First-principles data

Formula; System; Theory; Remark; log₁₀ of the net reaction rate per surface site (s⁻¹) at 150 °C, side reactions ignored; log₁₀ of the net reaction rate per surface site (s⁻¹) at 250 °C, side reactions ignored; log₁₀ of the net reaction rate per surface site (s⁻¹) at 350 °C, side reactions ignored
non-crystalline SiO2 with 4.1 surface OH groups per square nanometer; "reaction O-H* + Ru(EtCp)2 → O-Ru(EtCp)* + EtCpH (Ru(EtCp)2 = bis(ethylcyclopentadienyl)ruthenium) at a full inhibitor layer of trimethoxy(phenyl)silane (bound by SiPh(OMe)3 + H* → SiC8H11O2* + CH4O; 2.1 per nm²), less one molecule per cell,, 1.45 nm² surface unit cell, gas-phase pressure of 10 Pa"; transition-state theory on ωB97M-V//r²SCAN+rVV10; "not checked against measurements; one patch of a glass that a learned potential made; the product can fall back, so it assumes a further step that takes 1 s; the reference layer relaxed to a lower form; the slab has a lower form; with estimated vibrations"; -19.6; -18.0; -15.0
amorphous Si3N4, surface groups: 4.3 NH2/nm² + 4.3 NH/nm²; "reaction [C4H10N]H* + Hf(NMe2)4 → [C4H10N]Hf(NMe2)3* + HNMe2 (Hf(NMe2)4 = tetrakis(dimethylamido)hafnium) at a full inhibitor layer of butylamine (bound by BuNH2 → C4H11N*; 1.7 per nm²), less one molecule per cell,, 1.16 nm² surface unit cell, gas-phase pressure of 10 Pa"; transition-state theory on r²SCAN+rVV10; "not checked against measurements; its edge-sharing tetrahedra may be unusually reactive; one patch of a glass that a learned potential made; the slab has a lower form; with estimated vibrations"; 0.1; -0.6; -1.5
Ru(0001) (clean surface); "reaction HfI4 → HfI3* + I* at a full inhibitor layer of butylphosphonic acid (bound by BuPO3H2 → PC4H10O3* + ½ H2; 5.7 per nm²), less one molecule per cell,, 1.57 nm² surface unit cell, gas-phase pressure of 10 Pa"; transition-state theory on rev-vdW-DF2//r²SCAN+rVV10; "not checked against measurements; from a constrained structure, not a true saddle; includes a rearrangement of the surface; the inhibitors move aside, over an unknown barrier; the reference layer relaxed to a lower form; the top may be a constrained point on the way into the layer; with estimated vibrations"; -25.6; -21.1; -18.0
non-crystalline Al2O3 with 7.2 surface OH groups per square nanometer; "reaction O-H* + MoCp2H2 → O-MoH2(C5H5)* + CpH (MoCp2H2 = bis(cyclopentadienyl)dihydridomolybdenum) at a full inhibitor layer of bis(dimethylamino)dimethylsilane (bound by SiMe2(NMe2)2 + H* → SiC4H12N* + C2H7N; 1.8 per nm²), less one molecule per cell,, 1.11 nm² surface unit cell, gas-phase pressure of 10 Pa"; transition-state theory on rev-vdW-DF2//r²SCAN+rVV10; "not checked against measurements; one patch of a glass that a learned potential made; the slab has a lower form; with estimated vibrations"; -11.7; -9.8; -8.5